A neutral Pb vacancy (site 2 of 3) in Pb3SnSe3Te in P4mm (32-atom cell, from the pure elements) was studied in r²SCAN+rVV10, where its E$_f$ equals 1.52 eV.
A neutral Cd vacancy (site 4 of 5) in Cd$_5$Zn$_3$Se$_2$Te$_6$ in R3m, #160 (48-atom cell, chemical potentials of the pure elements) was studied in r²SCAN, where its E$_f$ equals 2.62 eV.
A neutral Sc vacancy (10-fold site) in Sc$_4$InS$_2$ in Cmcm, #63 (28-atom cell, chemical potentials of the pure elements) was studied in GGA-PBEsol (remark: doubtful: it relaxed to a cell whose proportions differ from the given one's by over 8%), where its E$_f$ equals 2.22 eV.
Within SCAN+rVV10, neutral Sc on the Fe site in ScFe$_4$Al$_8$ in I4/mmm, #139 (26-atom cell, chemical potentials of the pure elements) (remark: doubtful: it includes the strain energy of another functional's geometry) is found to have an E$_f$ of 2.20 eV.
Within SevenNet-l3i5 (machine-learned potential), a neutral F vacancy (4-fold site) in Li$_2$BF$_5$ in I4$_1$/amd, #141 (32-atom cell, chemical potentials of the pure elements) is found to have an E$_f$ of 4.83 eV.
Within MACE-MPA-0 (machine-learned potential), neutral interstitial O in Ca$_6$TiO$_8$ in Fm-3m, #225 (30-atom cell, chemical potentials of the pure elements) is found to have an E$_f$ of 0.51 eV.
A neutral Be vacancy in Cs$_4$BeP$_2$ in R-3m, #166 (28-atom cell, chemical potentials of the pure elements) was studied in WC (remark: doubtful: it includes the strain energy of another functional's geometry), where its E$_f$ equals 1.42 eV.
A neutral As vacancy in Ga$_3$AlAs$_2$Sb$_2$ in Cmm2, #35 (32-atom cell, chemical potentials of the pure elements) was studied in HSE (remark: doubtful: it includes the strain energy of another functional's geometry), where its E$_f$ equals 3.69 eV.
A neutral Au interstitial in Mg4AuSn in R-3m (24-atom cell, from the pure elements) was studied in GGA-PBEsol, where its E$_f$ equals -0.88 eV.
Within r²SCAN+D3(BJ), neutral Ta on the Mo site in TaMoS$_4$ in P-6m2, #187 (24-atom cell, chemical potentials of the pure elements) is found to have an E$_f$ of -0.71 eV.
Neutral Ge on the Sn site (site 2 of 3) in Sn$_3$Ge$_3$Se$_5$Te in P3m1, #156 (36-atom cell, chemical potentials of the pure elements) was studied in r²SCAN, where its E$_f$ equals 0.44 eV.
Neutral N on the P site (site 2 of 5) in Ga$_5$AlNP$_5$ in Pm, #6 (24-atom cell, chemical potentials of the pure elements) was studied in r²SCAN, where its E$_f$ equals 0.59 eV.
A neutral Al vacancy in La$_6$YAl in P4/mmm, #123 (32-atom cell, chemical potentials of the pure elements) was studied in r²SCAN, where its E$_f$ equals 2.34 eV.
Within r²SCAN+D3(BJ)-ATM, a neutral Y vacancy (site 3 of 3) in Y5HfN6 in C2/m (36-atom cell, from the pure elements) is found to have an E$_f$ of 5.37 eV.
Within PET-MAD-S 1.6 (machine-learned potential), neutral interstitial Hf in Hf$_6$PdAs$_2$ in P31m, #157 (27-atom cell, chemical potentials of the pure elements) is found to have an E$_f$ of 3.65 eV.
A neutral Fe-on-Ni antisite (site 6 of 9) in Fe3Co3PdNi9 in Pm (32-atom cell, from the pure elements) was studied in HSE (remark: doubtful: it includes the strain energy of another functional's geometry), where its E$_f$ equals 0.35 eV.
A neutral Sc vacancy (10-fold site) in Sc$_4$CSb$_2$ in I4/mmm, #139 (35-atom cell, chemical potentials of the pure elements) was studied in MACE-MPA-0 (machine-learned potential), where its E$_f$ equals 1.59 eV.
Within SOGGA, a neutral Se vacancy in CuMnSeTe in Cm, #8 (32-atom cell, chemical potentials of the pure elements) (remark: doubtful: it includes the strain energy of another functional's geometry) is found to have an E$_f$ of 2.90 eV.
Within GGA-PBEsol, a neutral H interstitial in Mn3Al4 in I4/mmm (35-atom cell, Al-rich) is found to have an E$_f$ of 0.29 eV.
Within LDA, a neutral Pb vacancy (site 2 of 4) in Pb$_7$HgTe$_8$ in Pmmm, #47 (32-atom cell, chemical potentials of the pure elements) (remark: doubtful: it includes the strain energy of another functional's geometry) is found to have an E$_f$ of 2.17 eV.
Within GGA-PBEsol, a neutral Ag vacancy (site 3 of 3) in Ag3In in C2/m (32-atom cell, In-rich) is found to have an E$_f$ of 0.58 eV.
A neutral O vacancy (4-fold site) in PtAgBi$_2$O$_6$ in R3, #146 (30-atom cell, chemical potentials of the pure elements) was studied in GGA-PBEsol, where its E$_f$ equals 1.65 eV.
Within MACE-MPA-0 (machine-learned potential), a neutral Fe vacancy (site 2 of 2) in Fe$_6$GaGe in P-6m2, #187 (24-atom cell, chemical potentials of the pure elements) is found to have an E$_f$ of 0.97 eV.
A neutral B interstitial in YFeIn5 in P4/mmm (28-atom cell, from the pure elements) was studied in PET-OMat-S (machine-learned potential), where its E$_f$ equals 1.67 eV.
A neutral Ba vacancy (11-fold site) in Ba$_2$TiSe$_4$ in P2$_1$/m, #11 (28-atom cell, chemical potentials of the pure elements) was studied in r²SCAN, where its E$_f$ equals 7.41 eV.
A neutral Au vacancy in NbAuAl in P6$_3$/mmc, #194 (36-atom cell, chemical potentials of the pure elements) was studied in MS0 (remark: doubtful: it includes the strain energy of another functional's geometry), where its E$_f$ equals 2.78 eV.
Within GGA-PBEsol, a neutral Pd vacancy in LaPd$_2$O$_4$ in I4$_1$/a, #88 (28-atom cell, chemical potentials of the pure elements) is found to have an E$_f$ of 3.45 eV.
Within r²SCAN, a neutral Si vacancy (5-fold site) in La$_2$Pt$_4$GeSi$_3$ in P-4m2, #115 (30-atom cell, chemical potentials of the pure elements) is found to have an E$_f$ of 2.50 eV.
A neutral In vacancy (next to 4 P) in In$_3$Ga$_3$P$_4$As$_2$ in Pmm2, #25 (24-atom cell, chemical potentials of the pure elements) was studied in SevenNet-l3i5 (machine-learned potential), where its E$_f$ equals 3.56 eV.
Within HSE, a neutral Sr vacancy in Sr2Zn3Ga5 in P-4m2 (30-atom cell, from the pure elements) (remark: doubtful: it includes the strain energy of another functional's geometry) is found to have an E$_f$ of 3.17 eV.
Neutral interstitial Hg in Hg$_4$S$_3$Se in P3m1, #156 (48-atom cell, chemical potentials of the pure elements) was studied in SG4 (remark: doubtful: it includes the strain energy of another functional's geometry), where its E$_f$ equals 1.32 eV.
Neutral C in an interstitial position in La$_3$SnO$_2$ in I4/mmm, #139 (30-atom cell, chemical potentials of the pure elements) was studied in GGA-PBEsol, where its E$_f$ equals 1.56 eV.